{"formula": "cubic perovskite RbSnBr₃", "sg": "Pm3̄m, #221", "xc": "HSEsol", "V/N [Å³ per atom]": 38.1}
{"formula": "orthorhombic Be₂CrF₇", "sg": "Imma, #74", "xc": "r²SCAN+U", "V/N [Å³ per atom]": 22.7}
{"formula": "monoclinic KCrMoF₇", "sg": "Cm, #8", "xc": "r²SCAN+U", "V/N [Å³ per atom]": 13.7}
{"formula": "tetragonal VSiP", "sg": "P4/nmm, #129", "xc": "DFT-r2SCAN", "total magnetic moment per atom [μB/atom]": 0.00}
{"formula": "triclinic BiGeTaO₆", "sg": "P1̄, #2", "xc": "r²SCAN+rVV10", "formation enthalpy [eV/atom]": -2.26}
{"formula": "NaCl-type CuI", "xc": "vdW-DF-cx", "formation enthalpy [eV/atom]": 0.06, "expt.": "CuI (marshite, F-43m): formation enthalpy = -67.8 kJ/mol (298 K)"}
{"formula": "LiMn6In2Ga2Sn2", "sg": "Amm2", "xc": "DFT-r2SCAN", "V/N [Å³ per atom]": 17.7}
{"formula": "InAl3Se5", "sg": "R32", "xc": "HSEsol", "computed bandgap energy [eV]": 1.90}
{"formula": "rhombohedral RaThF₆", "sg": "R3̄, #148", "xc": "r²SCAN+rVV10", "ρ_calc [g/cm³]": 7.56, "decomposition energy (negative if stable) [meV per atom]": 17, "cohesive energy (E_coh) [eV/atom]": 5.97}
{"formula": "K2LiMgH6", "sg": "Fm-3m", "xc": "DFT-r2SCAN", "total magnetic moment per atom [μB/atom]": 0.00}
{"formula": "C3S2", "sg": "Cmce", "xc": "rev-vdW-DF2", "ρ_calc [g/cm³]": 1.60, "decomposition energy (negative if stable) [meV per atom]": 645}
{"formula": "orthorhombic CoFe₄GeO₈", "sg": "Imm2, #44", "xc": "r²SCAN+U", "V/N [Å³ per atom]": 10.8}